r²SCAN gives the amorphous-SiO$_2$/mostly crystalline HfO$_2$ interface with an oxide layer of U and Al in a 75:25 ratio (remark: a learned potential made the glass) a threshold voltage shift of -0.113 V, an additional thickness of 3.650 Å and a per-cation energy referenced to the corresponding crystalline oxide of 0.354 eV.